First-principles data

Q: What does DFT-LDA give for Cd2MgSeTe2 (Imm2)?
A: The harmonic mean of the directional hole effective masses is 0.219 m0, the shear modulus (VRH average) is 15.09 GPa, the VRH-averaged elastic modulus E is 40.91 GPa, the Poisson's ratio νH in the Hill approximation is 0.355 and the aggregate compressional wave velocity VP is 3.551 km/s.

Q: What does GGA-PBEsol give for CsNa4H5 (C2/m)?
A: The harmonic mean of the directional hole effective masses is 1.262 m0, the shear modulus (VRH average) is 12.16 GPa, the VRH-averaged elastic modulus E is 28.70 GPa, the highest zone-center phonon frequency of the computed cell is 953.5 cm^-1, the Poisson's ratio νH in the Hill approximation is 0.180 and the aggregate compressional wave velocity VP is 3.828 km/s.

Q: What does r2SCAN meta-GGA give for Ca2Ti2SnO8 (C2/m)?
A: The harmonic mean of the directional hole effective masses is 2.515 m0.

Task: estimate the r²SCAN+D4 result for BaSrZn2O4 (Pmn21).
Answer: harmonic mean of the directional hole effective masses 1.368 m0

Q: What does GGA-PBEsol give for CaTlInBr3Cl (Cm) (remark: doubtful)?
A: The harmonic mean of the directional hole effective masses is 1.433 m0.

Q: What does DFT-LDA give for Ba2AlAsO6 (Fm-3m) (remark: doubtful: the gap is so narrow that the bands may be inverted)?
A: The harmonic mean of the directional hole effective masses is 0.926 m0.

Q: What does GGA-PBEsol give for InGa4P4Sb (Cm) (remark: doubtful)?
A: The harmonic mean of the directional hole effective masses is 0.143 m0.

Task: estimate the GGA-PBEsol result for FrNa2AsSe4 (I-42m) (remark: doubtful).
Answer: harmonic mean of the directional hole effective masses 1.805 m0